Calculated properties

Task: estimate the RPBE result for Cu-segregated Rh(111)/wz-AlN(0001̄) coincidence interface, N-terminated (0.75 nm² of interface per solute atom, surface cell ratio 4:3, relative rotation 30°, residual AlN strain -0.1% / -0.1%) (remark: not checked against measurements; an idealized interface, with no sites tried inside the AlN).
Answer: solute segregation energy to the lowest-energy site from a substitutional site in bulk Rh (negative if bound) -0.50 eV

Q: What does r2SCAN give for In segregant at the Al-terminated Rh(111)/α-Al₂O₃(0001) coincidence interface (substitutional on Rh (3.2 Å from the interface plane, one solute per 0.75 nm²), 3:1 commensurate cells, misorientation 30°, Al₂O₃ strains -2.2% and -2.2%) (remark: not checked against measurements; an idealized interface, with no sites tried inside the Al2O3; the cell's two interfaces act on each other across the thin layer; a lower structure may exist; a lower, rearranged form isn't counted; the host has moments that may be an artifact)?
A: The energy of the segregated solute minus that of the solute on a substitutional site in bulk Rh is -0.19 eV.

Task: estimate the r2SCAN result for Mo at the Σ9 symmetric tilt grain boundary with [11̄0] tilt axis and (221) habit plane in fcc Rh (Rh-site substitution at the site of greatest compression, GB area per solute 0.87 nm²) (remark: this method missed its lab check).
Answer: energy of the segregated solute minus that of the solute on a substitutional site in bulk Rh 0.05 eV

Q: What does r2SCAN give for Mn at the coincidence-site-lattice interface Rh(111)/bcc Ta(110) (on the most compressed Rh site, 1 solute/0.75 nm², 6:5 surface cells, twisted by 19.5°, Ta strained by -0.4% and -2.4% in plane) (remark: not checked against measurements; an idealized interface, with no sites tried inside the Ta)?
A: The energy of the segregated solute minus that of the solute on a substitutional site in bulk Rh is 0.01 eV.